Calculated properties

TiNbAlC (space group P-6m2)
functional: SCAN+rVV10
formation energy: -0.75 eV per atom

K₂PCl₅ (space group I4mm)
functional: mBEEF
formation energy: -1.44 eV per atom

CoGe₂ (space group I4/mcm)
functional: BLYP
remark: doubtful: it includes the strain energy of another functional's geometry
formation energy: 0.20 eV per atom

Ba4Sr6PdPt (space group C2/m)
functional: LDA
remark: doubtful: it includes the strain energy of another functional's geometry
formation energy: -0.22 eV per atom

K₂Pb₂Se₃ (space group C2/m)
functional: BLYP
formation energy: -0.97 eV per atom

K₅H₄F (space group R3̄m)
functional: HSE06
remark: doubtful: it includes the strain energy of another functional's geometry
formation energy: -0.73 eV per atom

Sc3GaO (space group Pmmm)
functional: HSE06
remark: doubtful: it includes the strain energy of another functional's geometry
formation energy: -1.50 eV per atom

Sn₂PtS₄Se₂ (space group C2/m)
functional: rev-vdW-DF2
formation energy: -0.46 eV per atom

Ba3PtO4 (space group I4/mmm)
functional: LDA
formation energy: -2.37 eV per atom

Cd₆HgSe₃Te₄ (space group R3m)
functional: r2SCAN
formation energy: -0.57 eV per atom

InGa₃Sb₂As₂ (space group R3m)
functional: HSE06
formation energy: -0.31 eV per atom

LaMnGe (space group P4/nmm)
functional: HSE06
remark: doubtful
formation energy: -0.66 eV per atom

Y₃Lu₃Ru₄In₂ (space group I4/mmm)
functional: r2SCAN+SOC
formation energy: -0.52 eV per atom

CaZn2AlSi (space group Imm2)
functional: r2SCAN-L
formation energy: -0.35 eV per atom

InBiS₃ (space group Pnma)
functional: r2SCAN
formation energy: -0.63 eV per atom

MgLuNi₂P₂ (space group P3̄m1)
functional: LDA
formation energy: -0.96 eV per atom

CaTl2SnSe4 (space group I-42m)
functional: r2SCAN
formation energy: -0.90 eV per atom

TaMoN₂ (space group P6̄)
functional: HSE06
remark: doubtful: it includes the strain energy of another functional's geometry
formation energy: -0.77 eV per atom

FePdAl2 (space group P4/mmm)
functional: mBEEF
formation energy: -0.76 eV per atom

Hf₂InC (space group R3m)
functional: RPA@r2SCAN
formation energy: -0.73 eV per atom

Sr₂Ca₂Pb₂P₂BiSb (space group Cm)
functional: AM05
remark: doubtful: it includes the strain energy of another functional's geometry
formation energy: -0.64 eV per atom

Hf₃Au (space group Pm3̄n)
functional: LDA
remark: doubtful: it includes the strain energy of another functional's geometry
formation energy: -0.33 eV per atom

Na₂GeSeTe (space group P2₁/m)
functional: SevenNet-0 (machine-learned potential)
formation energy: -0.69 eV per atom

CdHg₃Te₃Se (space group Cm)
functional: PBEsol
formation energy: -0.22 eV per atom